DFT results

r2SCAN+DMFT at 600 K, paramagnetic gives Sr3Mn2O7 [#139] a largest instantaneous local magnetic moment along one axis from DMFT of 3.09 μB, a maximum persistent local magnetic moment along one axis in the paramagnetic state (DMFT) of 2.89 μB and a DMFT bandgap Eg in the PM phase of 2.0 eV.
r2SCAN+DMFT at 600 K, paramagnetic gives TlBa2Cr2F11 [I4/mmm] a largest instantaneous local magnetic moment along one axis from DMFT of 3.00 μB, a maximum persistent local magnetic moment along one axis in the paramagnetic state (DMFT) of 2.92 μB and a calculated energy gap of the paramagnetic state from dynamical mean-field theory of 4.72 eV.
r2SCAN+DMFT at 600 K, paramagnetic predicts that NbV3O8 [#8] has a largest instantaneous local magnetic moment along one axis from DMFT of 2.13 μB and a maximum persistent local magnetic moment along one axis in the paramagnetic state (DMFT) of 1.88 μB.
r2SCAN+DMFT at 600 K, paramagnetic gives NiV2Te2O10 [#2] a largest instantaneous local magnetic moment along one axis from DMFT of 1.88 μB, a maximum persistent local magnetic moment along one axis in the paramagnetic state (DMFT) of 1.82 μB and a calculated energy gap of the paramagnetic state from dynamical mean-field theory of 2.37 eV.
r2SCAN+DMFT at 600 K, paramagnetic predicts that Ag3Zr2F14 [#12] has a largest instantaneous local magnetic moment along one axis from DMFT of 0.96 μB, a maximum persistent local magnetic moment along one axis in the paramagnetic state (DMFT) of 0.91 μB and a calculated energy gap of the paramagnetic state from dynamical mean-field theory of 3.8 eV.
r2SCAN+DMFT at 600 K, paramagnetic gives Ni5O8 [#166] a largest instantaneous local magnetic moment along one axis from DMFT of 1.89 μB and a maximum persistent local magnetic moment along one axis in the paramagnetic state (DMFT) of 1.84 μB.
r2SCAN+DMFT at 600 K, paramagnetic predicts that Li4Ti7O16 [#58] has a largest instantaneous local magnetic moment along one axis from DMFT of 1.15 μB and a maximum persistent local magnetic moment along one axis in the paramagnetic state (DMFT) of 0.03 μB.
r2SCAN+DMFT at 600 K, paramagnetic gives Cu3InO6 [Cmmm] a largest instantaneous local magnetic moment along one axis from DMFT of 1.00 μB, a maximum persistent local magnetic moment along one axis in the paramagnetic state (DMFT) of 0.40 μB and a calculated energy gap of the paramagnetic state from dynamical mean-field theory of 0.0 eV.
r2SCAN+DMFT at 600 K, paramagnetic gives olivine-type Mn2SiS4 a largest instantaneous local magnetic moment along one axis from DMFT of 4.80 μB, a maximum persistent local magnetic moment along one axis in the paramagnetic state (DMFT) of 4.78 μB and a calculated energy gap of the paramagnetic state from dynamical mean-field theory of 2.59 eV.
PBEsol+DMFT at 600 K, paramagnetic predicts that HfVO4 [#12] has a largest instantaneous local magnetic moment along one axis from DMFT of 1.56 μB, a maximum persistent local magnetic moment along one axis in the paramagnetic state (DMFT) of 1.01 μB and a calculated energy gap of the paramagnetic state from dynamical mean-field theory of 0.64 eV.
PBEsol+DMFT at 600 K, paramagnetic gives Bi2NiO6 [#136] a largest instantaneous local magnetic moment along one axis from DMFT of 1.87 μB, a maximum persistent local magnetic moment along one axis in the paramagnetic state (DMFT) of 1.80 μB and a calculated energy gap of the paramagnetic state from dynamical mean-field theory of 0.0 eV.
r2SCAN+DMFT at 600 K, paramagnetic predicts that TiTaO4 [#109] has a largest instantaneous local magnetic moment along one axis from DMFT of 1.31 μB, a maximum persistent local magnetic moment along one axis in the paramagnetic state (DMFT) of 0.94 μB and a calculated energy gap of the paramagnetic state from dynamical mean-field theory of 1.4 eV.
PBEsol+DMFT at 600 K, paramagnetic predicts that RuTaO4 [I41md] has a largest instantaneous local magnetic moment along one axis from DMFT of 1.44 μB, a maximum persistent local magnetic moment along one axis in the paramagnetic state (DMFT) of 0.82 μB and a DMFT bandgap Eg in the PM phase of 0.3 eV.